Simulation summary

According to r2SCAN+rVV10, a loss peak (mostly the O-H stretch of weakly hydrogen-bonded OH bonded to Si; the lower in wavenumber of 2 such) in the infrared difference spectrum (after less before, reacting groups only, field normal to the surface, 20 cm-1 line width) of the step O-HfBr3* + H → O-HfBr2* + HBr (earlier: HfBr4 binds at O-H and loses Br as HBr) on (101)-oriented alpha-cristobalite SiO$_2$ with 4.9 Q3 Si-OH surface sites per nm² (1.6 nm² per periodic cell) (remark: such values missed their lab check in r2SCAN+rVV10; the product may have lower forms) has a ν̃_harm of 3627 1/cm.